First-principles data

We ran GGA-PBEsol on an indium dopant on a germanium site in zinc orthogermanate (No. 141) (site fraction 1/4) (remark: doubtful: the moment doesn't fit the electron count, so bands are partly filled on this k-mesh) and found that its net μ_spin per cell is 0.854 μB and its maximum local spin moment is 0.089 μB.
We ran TASK on N substituting for O (site 1 of 3) in FeSeO4 (Pmn21) (12.5% N) (remark: not the ground state) and found that its net μ_spin per cell is 9 μB and its maximum local spin moment is 4.082 μB.
We ran GGA-PBEsol on a neutral vacant magnesium site in Bi1 K1 Mg1 (No. 129) (supercell of 24 atoms) (remark: doubtful) and found that its net μ_spin per cell is 0.220 μB and its maximum local spin moment is 0.026 μB.
When a potassium dopant on a calcium site in Ag1 As1 Ca1 O4 (No. 82) (site fraction 1/4) is calculated with r²SCAN, the net μ_spin per cell is 1 μB and the maximum local spin moment is 0.448 μB.
We ran HLE17 on a selenium dopant on a gallium site in hexagonal YGaO3 (No. 185) (site fraction 1/6) and found that its net μ_spin per cell is 1.008 μB.
We ran r²SCAN on an iron dopant on a manganese site in Mn1 O6 Y2 Zn1 (No. 12) (site fraction 1/4) and found that its net μ_spin per cell is 13 μB and its maximum local spin moment is 3.293 μB.
When a neutral vacant indium site (4-fold site) in Cd1 In4 Mg1 O8 (No. 12) (supercell of 28 atoms) is calculated with vdW-DF-cx, the net μ_spin per cell is 3.001 μB and the maximum local spin moment is 0.588 μB.
We ran GGA-PBEsol on a neutral vacant oxygen site (site 1 of 3) in double perovskite Ca2CoTeO6 (supercell of 40 atoms) and found that its net μ_spin per cell is 12 μB and its maximum local spin moment is 2.477 μB.
We ran r²SCAN on a phosphorus dopant on an oxygen site (site 3 of 3) in Hf3 O8 V1 (No. 12) (site fraction 1/32) and found that its net μ_spin per cell is 3 μB and its maximum local spin moment is 0.866 μB.
We ran GGA-PBEsol on a titanium dopant on an indium site (site 1 of 3) in In3 S6 Sc1 (No. 146) (site fraction 1/12) (remark: doubtful: the moment doesn't fit the electron count, so bands are partly filled on this k-mesh) and found that its net μ_spin per cell is 0.750 μB and its maximum local spin moment is 0.433 μB.
We ran WC on a neutral vacant cesium site in Br2 Cs1 Tl1 (No. 166) (supercell of 28 atoms) and found that its net μ_spin per cell is 0.995 μB and its maximum local spin moment is 0.086 μB.
We ran SOGGA on a bismuth dopant on a selenium site (next to 3 Cd and 1 Ga) in Ag1 Cd2 Ga1 S2 Se2 (No. 8) (site fraction 1/8) (remark: doubtful: the moment doesn't fit the electron count, so bands are partly filled on this k-mesh) and found that its net μ_spin per cell is 0.705 μB and its maximum local spin moment is 0.195 μB.
When an arsenic dopant on a sulfur site (next to 1 Ag, 2 Cr and 1 Ti) in Ag1 Cr1 S4 Ti1 (No. 24) (site fraction 1/16) is calculated with r²SCAN (remark: doubtful: the moment doesn't fit the electron count, so bands are partly filled on this k-mesh), the net μ_spin per cell is 11.33 μB and the maximum local spin moment is 2.884 μB.
When a neutral vacant phosphorus site (site 4 of 4) in Al4 In1 P4 Sb1 (No. 160) (supercell of 40 atoms) is calculated with HLE17 (remark: doubtful: the moment doesn't fit the electron count, so bands are partly filled on this k-mesh), the net μ_spin per cell is 1.25 μB and the maximum local spin moment is 0.099 μB.
We ran GGA-PBEsol on a cobalt dopant on a boron site in zinc-blende boron nitride (12.5% Co-doped) (remark: doubtful: the moment doesn't fit the electron count, so bands are partly filled on this k-mesh) and found that its net μ_spin per cell is 1.822 μB and its maximum local spin moment is 1.172 μB.
When Se substituting for Br in Sn3Br2I4 (P-3m1) (25% Se) is calculated with HSE (remark: doubtful), the net μ_spin per cell is 1 μB.
We ran r²SCAN on a lithium dopant on a magnesium site (site 1 of 3) in Mg3 Mo1 O6 (No. 146) (site fraction 1/21) and found that its net μ_spin per cell is 1 μB and its maximum local spin moment is 0.195 μB.
We ran r²SCAN on a neutral vacant tantalum site in O6 Sc1 Ta1 Zr1 (No. 102) (supercell of 36 atoms) and found that its net μ_spin per cell is 5 μB and its maximum local spin moment is 1.111 μB.
When a neutral vacant oxygen site in scheelite-type scandium orthovanadate (No. 88) (supercell of 24 atoms) is calculated with GGA-PBEsol, the net μ_spin per cell is 2 μB and the maximum local spin moment is 0.844 μB.
When a lead dopant on a bismuth site (6-fold site) in Bi2 Mn1 Te4 (No. 2) (site fraction 1/8) is calculated with mBEEF (remark: not the ground state), the net μ_spin per cell is 19 μB and the maximum local spin moment is 4.280 μB.
When an arsenic dopant on a selenium site (next to 1 Cd and 3 Mg) in Cd3 Mg2 S1 Se4 (No. 44) (site fraction 1/12) is calculated with optPBE-vdW, the net μ_spin per cell is 0.999 μB and the maximum local spin moment is 0.283 μB.
We ran GGA-PBEsol on a boron dopant on a silicon site in γ-YPS (site fraction 1/8) (remark: doubtful: the cell isn't fully relaxed) and found that its net μ_spin per cell is 1 μB and its maximum local spin moment is 0.210 μB.
We ran GGA-PBEsol on a hafnium dopant on a ruthenium site in Al2 Ru1 (No. 139) (site fraction 1/9) (remark: doubtful) and found that its net μ_spin per cell is 0.329 μB and its maximum local spin moment is 0.081 μB.
When neutral titanium on the ruthenium site in Al2 Ru1 Ti1 (No. 216) (supercell of 32 atoms) is calculated with r²SCAN (remark: doubtful: the moment doesn't fit the electron count, so bands are partly filled on this k-mesh), the net μ_spin per cell is 3.694 μB and the maximum local spin moment is 1.314 μB.
We ran MGGAC on a mercury dopant on a silver site in Ag1 F6 V1 (No. 148) (site fraction 1/4) and found that its net μ_spin per cell is 0.970 μB and its maximum local spin moment is 0.402 μB.
We ran GGA-PBEsol on a neutral vacant oxygen site (site 7 of 7) in Cu1 Gd2 O14 S2 Te2 (No. 2) (supercell of 42 atoms) and found that its net μ_spin per cell is 30 μB and its maximum local spin moment is 6.878 μB.
We ran GGA-PBEsol on a neutral vacant oxygen site (next to 1 Mo) in La3 Mo1 O6 (No. 148) (supercell of 40 atoms) (remark: not the ground state) and found that its net μ_spin per cell is 12 μB and its maximum local spin moment is 1.851 μB.
We ran GGA-PBEsol on Nb substituting for U in Na4UO5 (I4/m) (1 in 4) and found that its net μ_spin per cell is 0.998 μB and its maximum local spin moment is 0.172 μB.
We ran r²SCAN on Li substituting for Ge in α-quartz GeO2 (P3121) (1 in 9) and found that its net μ_spin per cell is 3 μB and its maximum local spin moment is 0.763 μB.
We ran TASK on a chromium dopant on a silver site in Ag1 C1 N1 O1 (No. 148) (site fraction 1/6) and found that its net μ_spin per cell is 5.001 μB and its maximum local spin moment is 4.271 μB.
When neutral manganese on the vanadium site in Ba1 K2 Mn1 O8 V2 (No. 164) (supercell of 28 atoms) is calculated with GGA-PBEsol, the net μ_spin per cell is 12 μB and the maximum local spin moment is 4.127 μB.
When a mercury dopant on an indium site in wolframite-type indium orthovanadate (site fraction 1/4) is calculated with r²SCAN+rVV10, the net μ_spin per cell is 0.991 μB and the maximum local spin moment is 0.155 μB.